Calculated properties

Crystal; Space group; System; Theory; Remark; Result
cubic sodium lithium chloride NaLi3Cl4; Pm-3m; -; LDA; -; "G_Hill 25.78 GPa; E_Hill 63.58 GPa; enthalpy of mixing ΔH_mix from the Fm-3m end members LiCl and NaCl 34.27 meV atom⁻¹; Hill-averaged Poisson ratio 0.233; isotropic aggregate VP 5.697 km s⁻¹; vt (polycrystal) 3.361 km s⁻¹"
In6Se5S; -; sheet; PBEsol; doubtful; conduction band minimum below the vacuum level 4.37 eV